Computed values

## CaTe2 [Pnnm, No. 58]
PBE results
ΔHf: -0.98 eV per atom

## NiPt6Si [Fm-3m]
r²SCAN results
ρ: 18.06 g/cm³
cohesive energy: 5.64 eV per atom
density of states at the Fermi energy: 0.79 per eV per atom

## Re4Cr3CeO12 [Im-3, No. 204]
r2SCAN+U results
incompressibility: 232 GPa

## GaMnCrC [R3m, No. 160]
PBE results
magnetization M: 0.50 Bohr magnetons per atom

## bcc tellurium hexafluoride [Im-3m, No. 229]
HSE06 results
theoretical direct band gap: 7.39 eV

## CaSr2 [P-3m1, No. 164]
PBEsol results
ρ: 2.49 g/cm³
density of states at the Fermi energy: 1.45 per eV per atom

## Li5Sn [Cmcm]
the RPA on formation and cohesion (on r2SCAN's orbitals) results
remark: from white Sn
RPA energy of formation ΔEf: -0.33 eV per atom

## Na3CuP2O8 [C2/m, No. 12]
r²SCAN results
magnetization M: 0.00 Bohr magnetons per atom

## Ni5KSb2 [R-3m, No. 166]
r2SCAN+rVV10 results
V/N: 17.9 Å³ per atom

## Sc2Pt2Sn [P4/mbm]
r²SCAN results
ΔHf: -1.16 eV per atom

## Na7Fe3O8 [C2]
r²SCAN results
theoretical direct band gap: 1.88 eV

## Ti3Ta2Al15 [Fmmm]
PBE results
magnetization M: 0.00 Bohr magnetons per atom

## calcium iron hydride (Ca2FeH6) [Fm-3m, No. 225]
r²SCAN results
V/N: 9.4 Å³ per atom

## CuNaSe [P4/nmm, No. 129]
r²SCAN results
ρ: 4.93 g/cm³
energy relative to the most stable decomposition products: 39 meV atom⁻¹

## FeMn2Cl6 [Pnnm, No. 58]
HSE06+D3 results
maximum atomic magnetic moment μ_max: 4.45 μ_B
Js: 0.00 T
min(E_non-FM) − EFM: -42 meV per magnetic atom

## Ac3Rb2AsS4 [P63/mmc, No. 194]
HSE06 results
theoretical electronic band gap: 1.78 eV